Simulation summary

compound & case & theory & remark & IP [eV] \\
\hline
tungsten(IV) selenide & 2D form, constrained to the WS$_2$ lattice & PBE & - & 4.9 \\
boron monophosphide & 2D form & HSE06@PBE & - & 5.4 \\
InBiSe$_3$ & 2D form, isotropic in-plane strain of +0.75% & TPSS & doubtful & 5.8 \\
SnGeTe$_2$ & 2D form, isotropic in-plane strain of +2% & PBEsol & doubtful & 4.2 \\
MoWS$_4$ & 2D form, isotropic in-plane strain of +4% & PBE & - & 5.6 \\
platinum disulphide & 2D form & rSCAN & - & 6.7 \\
GeSb$_2$SeTe$_3$ & 2D form, isotropic in-plane strain of +1.2% & HSE06 & doubtful: the step to a band edge, which was taken from another method's bands, may not hold here & 5.3 \\
MoWS$_2$Se$_2$ & 2D form, isotropic in-plane strain of +0.8% & r2SCAN & - & 5.7 \\
Sb$_2$Se$_2$Te & 2D form, isotropic in-plane strain of +0.8% & HSE06@PBE & doubtful & 5.7 \\
CdSn3O4 & sheet, on the lattice of PbSn3O4 & HSE06@PBE & doubtful & 5.1 \\
Ga$_2$NCl & 2D form & HSE06@PBE & - & 6.3 \\
tungsten(IV) telluride & 2D form, isotropic in-plane strain of -0.5% & PBE & - & 4.6 \\
AlBSb$_2$ & 2D form & PBEsol & - & 4.9 \\
Ga$_2$Tl$_2$S$_3$Te & 2D form & HSE06 & doubtful & 5.9 \\
In$_2$ClBr & 2D form, isotropic in-plane strain of +2% & HSE06@PBE & doubtful & 5.5 \\
SbAsSe$_2$Te & 2D form & PBE & doubtful & 4.7 \\
WMoSe4 & sheet & PW91 & - & 5.3 \\
As$_4$Se$_3$S$_3$ & 2D form, uniaxial Δa/a$_0$ = +2%, with a the shortest lattice vector & PBEsol & doubtful: it relaxed to a cell whose proportions differ from the given one's by over 8% & 5.4 \\
Ga₃TeSeS & freestanding sheet & LDA & - & 5.8 \\
Bi$_2$AsSb$_3$Se$_4$Te$_5$ & 2D form, uniaxial Δa/a$_0$ = -2.4%, with a the shortest lattice vector & LDA & doubtful & 5.0 \\
indium(II) telluride & 2D form, constrained to the InSe lattice & LDA & - & 4.9 \\
Re2Mo2S5Se3 & sheet & revPBE & doubtful & 4.2 \\
TiHfS$_6$ & 2D form, isotropic in-plane strain of +2% & r2SCAN & doubtful & 6.1 \\
germanium(II) sulfide & 2D form & PBEsol & - & 5.1 \\
SnHf$_3$S$_8$ & 2D form & HSEsol & - & 7.1 \\
Sn$_3$PbO$_4$ & 2D form, uniaxial Δa/a$_0$ = +2.4%, with a the shortest lattice vector & PBEsol & doubtful & 4.6 \\
NbLuN$_2$Br$_2$ & 2D form, constrained to the ScNbN$_2$Br$_2$ lattice & PBEsol & doubtful & 6.6 \\
LiBiCl4 & sheet & LDA & - & 7.4 \\
GeSSe & 2D form, constrained to the SnSSe lattice & HSE06@PBE & doubtful & 6.8 \\
lead monoselenide & 2D form & HSE06 & - & 4.7 \\
Pb$_2$SSe & 2D form & PBEsol & doubtful & 4.4 \\
stannic selenide & 2D form & HSE06 & - & 6.5 \\